First-principles data

Task: estimate the r2SCAN result for Cs₂TaBr₆ (Fm3̄m).
Answer: cell volume per atom 35.4 Å³ per atom

Q: What does rMS-RPBEl give for NaTbTe₂ (R3̄m)?
A: The maximum spin magnetic moment on a single atom is 5.732 μ_B.

Q: What does rev-vdW-DF2 give for Hf₂Pt₃SSe₉ (Cm) (remark: doubtful: the gap is so narrow that the bands may be inverted)?
A: The directionally averaged hole effective mass (harmonic mean) is 0.677 m_e.

Q: What does r2SCAN give for Ti₈Fe₃Ag (P4/mmm)?
A: The calculated density is 6.146 g/cc, the nearest-neighbor distance averaged over all atoms is 2.622 angstrom, the lattice parameter along the a axis is 2.962 angstrom, the length of lattice vector c is 20.27 angstrom and the mean distance between the iron site and the 8 closest atoms is 2.552 angstrom.

Task: estimate the PET-MAD-S 1.6 (machine-learned potential) result for Ag₂SiS₃ (Cmc2₁).
Answer: ΔEf -0.48 eV/atom

Task: estimate the mBEEF result for V₄Cd₅O₁₂ (C2/c) (with the lattice vectors of V₄Mn₅O₁₂).
Answer: net magnetic moment μ 0.29 μB/atom

Q: What does vdW-DF-cx give for Nb₅Mn₄Cu (P4/mmm)?
A: The calculated VBM–CBM gap is 0.00 eV.

In the lab, LiTaO3 (R3c) shows a Young's modulus of 200 GPa (approximate value). In the lab, LiTaO3 (trigonal, R3c) shows a shear modulus of 92.02 GPa (298 K, Hill average of measured adiabatic single-crystal elastic constants).
Q: What does SevenNet-l3i5 (machine-learned potential) give for paraelectric lithium metatantalate?
A: The shear modulus (VRH average) is 89.50 GPa, the isotropic Young's modulus in the Voigt–Reuss–Hill (VRH) scheme is 224.4 GPa, the single-crystal elastic constant C11 is 274.5 GPa, the single-crystal elastic constant C12 is 76.92 GPa, the single-crystal elastic constant C13 is 104.3 GPa and the single-crystal elastic constant C33 is 247.7 GPa.

Task: estimate the BEEF-vdW result for Zr2Co3Ni (R-3m).
Answer: cell volume per atom 13.9 Å³ per atom

Q: What does rev-vdW-DF2 give for HfTiMo₂Si₈ (P2)?
A: The cell volume per atom is 14.4 Å³ per atom.

Task: estimate the r2SCAN result for Cs6RbKAu4P4 (Cm).
Answer: electron band mass 0.37 m_e

Task: estimate the MS2 result for Cu3AsS4 (P-43m) (-2.4% biaxial strain in the (001) plane).
Answer: DOS within ~0.2 eV of EF 0.244 states/eV per atom